Simulation summary

- glassy InGaZnO4, nearest metal to an H on metal at an O vacancy holding one H (charge +1): r2SCAN (remark: such values missed their lab check, which had only other elements; a learned potential made the glass; some sites aren't minima in HSE06; some sites include a lasting rearrangement of the glass) unsigned ¹¹⁵In QCC (C_Q), avg. of 9 In sites 257 MHz, ¹¹⁵In quadrupole coupling e²qQ/h (C_Q), smallest magnitude among 9 sites occupied by In 111 MHz, max. absolute ¹¹⁵In QCC (C_Q, 9 In sites) 397 MHz, standard deviation (1σ) of the magnitude of the ¹¹⁵In quadrupolar coupling constant C_Q over 9 In sites 94 MHz, size of the quadrupole coupling C_Q of ¹¹⁵In (mean over the 4 sites where it's bonded to 4 O and 1 H) 296 MHz, size of the quadrupole coupling C_Q of ¹¹⁵In (mean over the 4 sites where it's bonded to 5 O and 1 H) 190 MHz
- polar orthorhombic ZrO2 whose cation sites are 6.25% La and 3.12% Ti, with 1.56% of the O sites vacant to compensate, unstressed, one Zr29La2TiO63 SQS, uniform polarization inversion, polar → tetragonal → reversed polar: r2SCAN+rVV10 mean anion displacement between the two polarization states, relative to the cations 0.518 Å, Z* of an anion averaged over its travel -1.97 e
- Mg-substituted Al site in an a-Al2O3 stack with Mo(110) electrodes on both sides and 6.2 more O per square nanometre, distance 2.5 Å to the electrode's outermost atomic plane, interface 1, bonds to 5 O, 8.9×10¹³ cm⁻²: r2SCAN (remark: one site in one model; not checked against measurements) formation energy at the electrode's Fermi level (against hcp Mg and fcc Al) 0.44 eV
- amorphous SiO2 with 4.1 OH per nm², reaction OH* + tBuCOOH → O2CtBu* + H2O (tBuCOOH = pivalic acid), 1.45 nm² cell, gas at 10 Pa: transition-state theory on rev-vdW-DF2//r2SCAN+rVV10 (remark: this method missed its lab check on sticking probabilities; one patch of a glass that a learned potential made; the saddle covers only part of the step; the slab has a lower form) log10 of the site-normalised net rate (s⁻¹) at 150 °C, parallel reactions not considered -2.3, log10 of the site-normalised net rate (s⁻¹) at 250 °C, parallel reactions not considered -2.2, log10 of the site-normalised net rate (s⁻¹) at 350 °C, parallel reactions not considered -2.2, log10 of the site-normalised net rate (s⁻¹) at 450 °C, parallel reactions not considered -2.1